Computed values

[DFT (r2SCAN)] Y4Te3SeS3 [C2, monoclinic] (remark: doubtful: the cell and its end members may not have kept one structure): energy relative to the composition-weighted average of Y4Te3S4 and Y4Te3Se4 in their C2/m forms = 3.497 meV/atom
[TM] Y4Te3Se2S2 [C2, monoclinic] (remark: doubtful: the cell and its end members may not have kept one structure): energy relative to the composition-weighted average of Y4Te3S4 and Y4Te3Se4 in their C2/m forms = 12.32 meV/atom